First-principles data

VMoN$_2$ (space group R-3m) by LDA (remark: doubtful: it includes the strain energy of another functional's geometry) => enthalpy of formation -1.16 eV atom⁻¹
ordered Rb$_{0.5}$K$_{0.5}$Au (space group Fm-3m) by r²SCAN => atomic volume 32.5 Å³ per atom
In4AlN2As3 (space group C2) by HSE06+D3(BJ) => theoretical electronic band gap 0.29 eV
Ga$_3$Al$_2$P$_4$As (space group Cm) by GLLB-SC (remark: doubtful) => average electron effective mass 0.37 m_0